With r²SCAN, we obtain for the calcium rhodium platinum antimonide Ca2Rh4PtSb3 [P-4m2, no. 115] a principal EFG component Vzz at the Ca site of -1.01 ×10²¹ V/m², an EFG asymmetry parameter η at the Ca site of 0.85, a Ca quadrupolar coupling constant CQ (absolute value) of 0.999 MHz and a highest nuclear quadrupole resonance frequency of calcium of 0.197 MHz.
Calculations on CuAgSbO4 [Imma, no. 74] with r²SCAN+U yield a minimum copper–oxygen bond distance d_min of 1.99 angstrom, a minimum antimony–oxygen bond distance d_min of 2.01 angstrom and a minimum silver–oxygen bond distance d_min of 2.24 angstrom.
With r²SCAN, we obtain for the yttrium manganese sulfide Y3Mn3S8 [R-3m, no. 166] a net magnetic moment μ of 1.00 μB per atom.
Calculations on C11H14O3 [P1] with r²SCAN + spin-orbit coupling yield a spin splitting ΔEVB of 1 meV and a spin splitting of the conduction band of 0.00 meV.